crystal, case, theory, remark, enthalpy relative to the separated reactants at 298 K [kJ/mol]
reactant complex of the gas-phase reaction MoO2Br2 + Si(O)(OSiH3)2 → MoO2(OSiBr(OSiH3)2)Br, "singlet; second reactant: a molecular model of a silanone, which is an Si=O; surface modeled: silica", PW6B95-D3(BJ)//ωB97X-D3(BJ), not checked against measurements, -62.3
product complex of the gas-phase reaction Hf(N(CH3)2)4 + Si(NH2)4 → Hf(NHSi(NH2)3)(N(CH3)2)3 + HN(CH3)2, singlet; second reactant: a molecular model of an amino group; surface modeled: silicon nitride, PBE0-D3(BJ)//ωB97X-D3(BJ), not checked against measurements, -96.6
pre-reaction adduct for gas-phase formation of MoO(OSiH2OSiH2OH)Cl3 and HCl from MoOCl4 and HOSiH2OSiH2OH, singlet; path: proton relay through the neighboring OH; second reactant: a molecular model of a pair of neighbouring silanols; surface modeled: silica, r2SCAN-D4//ωB97X-D3(BJ), not checked against measurements, -62.3
the reactant complex of the gas-phase oxidative addition Ir(MeCp) + CH3OH → IrH(CH3O)(MeCp), triplet, PBE0-D3(BJ)//ωB97X-D3(BJ), not checked against measurements; strong spin-orbit coupling is left out, -98.9
the reactant complex of the gas-phase ligand exchange SiH2I2 + AlCl3 → SiHClI2 + AlHCl2, singlet, r2SCAN-D4//ωB97X-D3(BJ), not checked against measurements, -42.4
product complex of the gas-phase silylation Mo(N(CH3)2)4 + SiH4 → Mo(N(CH3)2)3(SiH3) + HN(CH3)2, singlet, PW6B95-D3(BJ)//ωB97X-D3(BJ), not checked against measurements, 20.0
reactant complex of the gas-phase ligand exchange Ru(C2H5)Cp(CO)2 + AlH(CH3)2 → RuHCp(CO)2 + Al(C2H5)(CH3)2, singlet, PW6B95-D3(BJ)//ωB97X-D3(BJ), not checked against measurements, -25.0
pre-reaction adduct for gas-phase formation of Al(CH3)2F and Si(CH3)(OSiH3)3 from Al(CH3)3 and SiF(OSiH3)3, singlet; second reactant: a molecular model of a fluoride; surface modeled: silica, ωB97M-V//ωB97X-D3(BJ), not checked against measurements, -53.6
reactant complex of the gas-phase reaction HfCpCl3 + HOSiH2OSiH2OH → Hf(OSiH2OSiH2OH)CpCl2 + HCl, singlet; second reactant: a molecular model of a pair of neighbouring silanols; surface modeled: silica, PBE0-D3(BJ)//ωB97X-D3(BJ), not checked against measurements, -82.5
the product complex of the gas-phase reaction WCl5 + Si(NH2)4 → W(NH2)Cl4 + SiCl(NH2)3, doublet; second reactant: a molecular model of an amino group; surface modeled: silicon nitride, PBE0-D3(BJ)//ωB97X-D3(BJ), not checked against measurements; strong spin-orbit coupling is left out, -146.1
reactant complex of the gas-phase reaction HN(CH3)2 + SiF(OSiH3)3 → HF + Si(OSiH3)3(N(CH3)2), singlet; second reactant: a molecular model of a fluoride; surface modeled: silica, PW6B95-D3(BJ)//ωB97X-D3(BJ), not checked against measurements, -31.8
exit-channel complex of the gas-phase MoO2Cl2 + SiCl3 → MoO2Cl + SiCl4 abstraction, doublet, PW6B95-D3(BJ)//ωB97X-D3(BJ), not checked against measurements, -70.0
an intermediate of the gas-phase ligand exchange Ir(MeCp)(cod) + AlH3 → IrH(cod) + AlH2(MeCp), "singlet, with both the old and the new bonds; cod: 1,5-cyclooctadiene", PBE0-D3(BJ)//ωB97X-D3(BJ), not checked against measurements, -84.3
the reactant complex of the gas-phase reaction CH3CH2SH + Si(O)(OSiH3)3 → CH3CHSH + Si(OH)(OSiH3)3, "doublet; second reactant: a molecular model of a non-bridging oxygen, which is an Si-O radical; surface modeled: silica", PW6B95-D3(BJ)//ωB97X-D3(BJ), not checked against measurements, -73.7
initial complex formed by IrCl3 and Si2H6 en route to Ir(SiH3)Cl2 and SiH3Cl via gas-phase silylation, triplet, PBE0-D3(BJ)//ωB97X-D3(BJ), not checked against measurements; strong spin-orbit coupling is left out, -138.5
the reactant complex of the gas-phase abstraction Ru(EtCp)(dmpd) + H → Ru(CH3C(CH2)CHC(CH2)CH2)(EtCp) + H2, "doublet; dmpd: 2,4-dimethylpentadienyl", PW6B95-D3(BJ)//ωB97X-D3(BJ), not checked against measurements, -78.3
intermediate of the gas-phase ligand exchange Ni(CH2CHCH2)Cp + AlH(CH3)2 → NiHCp + Al(CH2CHCH2)(CH3)2, "singlet, with both the old and the new bonds", r2SCAN-D4//ωB97X-D3(BJ), not checked against measurements, -92.0
the reactant complex of the gas-phase insertion AlCl3 + SiCl2 → Al(SiCl3)Cl2, singlet, ωB97M-V//ωB97X-D3(BJ), not checked against measurements, -86.4
product complex of the gas-phase protolysis Mo(CH2CHCH2)Cp(CO)2 + CH3OH → Mo(CH3O)Cp(CO)2 + CH3CHCH2, singlet, PW6B95-D3(BJ)//ωB97X-D3(BJ), not checked against measurements, 9.4
the reactant complex of the gas-phase ligand exchange MoH2Cp2 + Al(CH3)3 → MoH(CH3)Cp2 + AlH(CH3)2, singlet, ωB97M-V//ωB97X-D3(BJ), not checked against measurements, -71.5
the reactant complex of the gas-phase oxidative addition CoCl2 + NH3 → CoH(NH2)Cl2, quartet, PBE0-D3(BJ)//ωB97X-D3(BJ), not checked against measurements, -116.7
gas-phase TiF4 + SiHCl3 silylation product complex before separation into Ti(SiCl3)F3 and HF, singlet, PW6B95-D3(BJ)//ωB97X-D3(BJ), not checked against measurements, 151.7
intermediate of the gas-phase reaction RuCp2 + Si(OH)3(Si(OH)3) → Ru(Si(OH)3)Cp + Si(OH)3(cyclo[CHCHCHCHCH]), "singlet, whose only reacting bonds are the old Ru-C and the new Ru-Si; second reactant: a molecular model of an oxygen vacancy, which is an Si-Si bond; surface modeled: silica", ωB97M-V//ωB97X-D3(BJ), not checked against measurements, 5.3
reactant complex of the gas-phase abstraction Pt(CH3)2(cod) + CH3 → Pt(cyclo[CH2CH2CHCHCH2CHCHCH])(CH3)2 + CH4, "doublet; cod: 1,5-cyclooctadiene", PBE0-D3(BJ)//ωB97X-D3(BJ), not checked against measurements, -30.5